Calculated properties

[rev-vdW-DF2] Al(N(CH3)2)2* + ZrCl4* → Al(N(CH3)2)2Cl* + ZrCl3* on Al-terminated D0_23 ZrAl3(110): breaking Zr-Cl bond distance at the TS = 3.23 angstrom, r(Al···Cl) of the newly forming bond in the transition structure = 2.35 angstrom, absolute value of the transition-state imaginary frequency, frozen slab = 44 1/cm, net atomic Bader charges summed over the adsorbate in the transition state = -1.99 e, E_ZPE(TS) − E_ZPE(IS) = 0.02 eV
[rev-vdW-DF2] reaction ZrCpCl3* → ZrCpCl2* + Cl* on Si-terminated ZrSi2(021) (axes c < a < b) (remark: the barrier may be too low, as DFT didn't follow the whole path): breaking Zr-Cl bond distance at the TS = 2.92 angstrom, absolute value of the transition-state imaginary frequency, frozen slab = 92 1/cm, net atomic Bader charges summed over the adsorbate in the transition state = -0.43 e, E_ZPE(TS) − E_ZPE(IS) = -0.02 eV